First-principles data

* Zr3N in R-3c, dilute Y dopant: DFT-r2SCAN Y solution enthalpy 0.69 eV, ΔH_sol(Y) at saturation 0.69 eV, lattice volume change per dissolved yttrium atom 5.3 Å^3
* antiperovskite Sr3PbO(110) in Pm-3m: r2SCAN+rVV10 surface energy per unit area 0.83 J m⁻²
* Zn2Sn2AsP3(11-1) in C2: r2SCAN+rVV10 electron affinity at the semilocal level 4.22 eV, ionisation potential from a semi-local functional 5.25 eV
* SrEu2Zn in Cmcm: r2SCAN+rVV10 heat of formation -0.10 eV atom⁻¹
* TlHoTe2 in R-3m: r2SCAN+rVV10 volume 33.9 Å³ per atom
* Mo5Be2B4 in Cmmm: DFT-r2SCAN volume 10.2 Å³ per atom
* C15 HfW2 in Fd-3m, (100) surface: DFT-r2SCAN surface energy per unit area 3.50 J m⁻²
* LuBiTe3 in R3m: r2SCAN+rVV10 heat of formation -0.89 eV atom⁻¹